First-principles data

Q: What does DFT (PBEsol) give for polar orthorhombic (Pca21) ZrO2 with Se on 3.12% of the anion sites (stress-free, Zr32O62Se2 cell, uniform polarization reversal with the polar and spacer layers swapping roles) (remark: the same calculation in r2SCAN+rVV10 missed its lab check; real films switch at far lower fields)?
A: The intrinsic coercive field from max. dE/dP along the path, forward switching is 13.1 MV/cm and the ideal coercive field from the steepest point of the switching energy profile, backward is 8.9 MV/cm.

Task: estimate the DFT (PBEsol) result for wurtzite AlN with Hf on 6.25% of the cation sites and compensating vacancies on 2.08% of the cation sites ((0001) film at +1% biaxial strain, one quasi-random Al44Hf3N48 cell, uniform polarization reversal through the layered hexagonal structure) (remark: the same calculation in r2SCAN+rVV10 missed its lab check; real films switch at far lower fields).
Answer: intrinsic coercive field from max. dE/dP along the path, forward switching 22.8 MV/cm and ideal coercive field from the steepest point of the switching energy profile, backward 22.8 MV/cm

Q: What does DFT-LDA give for polar o-Hf<sub>0.5</sub>Zr<sub>0.5</sub>O<sub>2</sub> with 3.12% of the cations replaced by Sr and 1.56% of the O sites left vacant as compensation (biaxially strained (-2%) (111) film, single Zr<sub>16</sub>Hf<sub>15</sub>SrO<sub>63</sub> SQS, coherent polarization reversal, O-crossing path through Pbcm (cation planes traversed)) (remark: the same calculation in r2SCAN+rVV10 missed its lab check; real films switch at far lower fields)?
A: The intrinsic coercive field from max. dE/dP along the path, forward switching is 16.9 MV/cm and the ideal coercive field from the steepest point of the switching energy profile, backward is 20.4 MV/cm.

Task: estimate the DFT (PBEsol) result for polar orthorhombic (Pca21) HfO2 with Ho on 6.25% of the cation sites and compensating vacancies on 1.56% of the O sites (stress-free, one quasi-random Hf30Ho2O63 cell, uniform polarization reversal with the polar and spacer layers swapping roles) (remark: the same calculation in r2SCAN+rVV10 missed its lab check; another path to the same state is lower; real films switch at far lower fields).
Answer: intrinsic coercive field from max. dE/dP along the path, forward switching 16.7 MV/cm and ideal coercive field from the steepest point of the switching energy profile, backward 14.2 MV/cm

Task: estimate the r2SCAN meta-GGA result for polar orthorhombic (Pca21) HfO2 with Y on 6.25% of the cation sites and Mo on 3.12% of the cation sites (stress-free, one quasi-random Hf29Y2MoO64 cell, uniform polarization reversal with oxygen crossing the cation planes, through Pbcm) (remark: the same calculation in r2SCAN+rVV10 missed its lab check; real films switch at far lower fields).
Answer: intrinsic coercive field from max. dE/dP along the path, forward switching 18.8 MV/cm and ideal coercive field from the steepest point of the switching energy profile, backward 18.7 MV/cm

Q: What does r2SCAN+rVV10 give for polar o-HfO<sub>2</sub> with 12.5% of the cations replaced by Al and 3.12% of the O sites left vacant as compensation (biaxially strained (-2%) (001) film, single Hf<sub>28</sub>Al<sub>4</sub>O<sub>62</sub> SQS, coherent polarization reversal, O-crossing path through Pbcm (cation planes traversed)) (remark: this method missed its lab check; a more distorted form of the stress-free polar phase is lower; real films switch at far lower fields)?
A: The intrinsic coercive field from max. dE/dP along the path, forward switching is 18.0 MV/cm and the ideal coercive field from the steepest point of the switching energy profile, backward is 18.2 MV/cm.

Task: estimate the r2SCAN meta-GGA result for polar orthorhombic (Pca21) Hf0.5Zr0.5O2 with Mg on 6.25% of the cation sites and Ta on 12.5% of the cation sites (stress-free, one quasi-random Hf13Zr13Ta4Mg2O64 cell, uniform polarization reversal through the tetragonal structure) (remark: the same calculation in r2SCAN+rVV10 missed its lab check; the tetragonal structure is distorted; real films switch at far lower fields).
Answer: intrinsic coercive field from max. dE/dP along the path, forward switching 10.1 MV/cm and ideal coercive field from the steepest point of the switching energy profile, backward 11.7 MV/cm

Task: estimate the DFT (PBEsol) result for Pca2₁ HfO<sub>2</sub> with 6.25% Ti on the cation sites ((001)-oriented film at 0% epitaxial strain, biaxial, one Hf<sub>30</sub>Ti<sub>2</sub>O<sub>64</sub> special quasirandom structure, uniform switching in which polar layers become spacers and vice versa) (remark: the same calculation in r2SCAN+rVV10 missed its lab check; real films switch at far lower fields).
Answer: intrinsic coercive field from max. dE/dP along the path, forward switching 25.3 MV/cm and ideal coercive field from the steepest point of the switching energy profile, backward 22.6 MV/cm

Q: What does DFT-LDA give for polar orthorhombic (Pca21) ZrO2 with Al on 6.25% of the cation sites and compensating vacancies on 1.56% of the O sites, with the dopants filling adjacent cation planes in turn, normal to the polar phase's b axis (stress-free, Zr30Al2O63 cell, uniform polarization reversal through the tetragonal structure) (remark: the same calculation in r2SCAN+rVV10 missed its lab check; real films switch at far lower fields)?
A: The intrinsic coercive field from max. dE/dP along the path, forward switching is 8.7 MV/cm and the ideal coercive field from the steepest point of the switching energy profile, backward is 10.4 MV/cm.

Task: estimate the DFT-LDA result for Ba/W co-substituted Pca2₁ Hf<sub>0.5</sub>Zr<sub>0.5</sub>O<sub>2</sub> (Ba on 3.12% of cation sites, W on 3.12% of cation sites) (zero stress, single Hf<sub>15</sub>Zr<sub>15</sub>BaWO<sub>64</sub> SQS cell, homogeneous polarization switching with polar and spacer layers interchanged) (remark: the same calculation in r2SCAN+rVV10 missed its lab check; real films switch at far lower fields).
Answer: intrinsic coercive field from max. dE/dP along the path, forward switching 12.1 MV/cm and ideal coercive field from the steepest point of the switching energy profile, backward 11.3 MV/cm

Q: What does r2SCAN meta-GGA give for ZrO<sub>2</sub> (polar orthorhombic, No. 29) doped with Y on 3.12% of cation sites and H on 1.56% of anion sites (zero stress, single Zr<sub>31</sub>YO<sub>63</sub>H SQS cell, homogeneous polarization switching with polar and spacer layers interchanged) (remark: the same calculation in r2SCAN+rVV10 missed its lab check; real films switch at far lower fields)?
A: The intrinsic coercive field from max. dE/dP along the path, forward switching is 9.4 MV/cm and the ideal coercive field from the steepest point of the switching energy profile, backward is 8.9 MV/cm.

Q: What does r2SCAN+rVV10 give for wurtzite AlN with Zn on 12.5% of the cation sites and Sn on 12.5% of the cation sites (stress-free, one quasi-random Al36Zn6Sn6N48 cell, uniform polarization reversal through the layered hexagonal structure) (remark: this method missed its lab check; real films switch at far lower fields)?
A: The intrinsic coercive field from max. dE/dP along the path, forward switching is 30.3 MV/cm and the ideal coercive field from the steepest point of the switching energy profile, backward is 29.7 MV/cm.